DFT results

crystal & space group & case & experiment & theory & result \\
\hline
SC16 GaAs(001) surface & - & t$_{film}$ = 10.6 Å & GaAs (F-43m): ionisation energy 5.55 eV ((001) face, c(2x8) reconstruction, work function plus Fermi level position) & SCAN & ionization potential 5.00 eV \\
Hf$_4$CN$_3$ & No. 139 & neutral hafnium vacancy (next to 2 C and 4 N), supercell size: 32 atoms & - & DFT (r2SCAN) & mean outward shift of the defect site's first shell of neighbours 0.086 Å; largest shift of a host atom 0.124 Å \\
GeSn$_2$Si$_3$N$_8$ & No. 6 & - & - & DFT (PBEsol) & static dielectric constant 10.8 \\
CoGa$_3$ intermetallic & No. 136 & (100) face, t$_{film}$ = 15.7 Å & - & DFT-LDA & work function 4.67 eV \\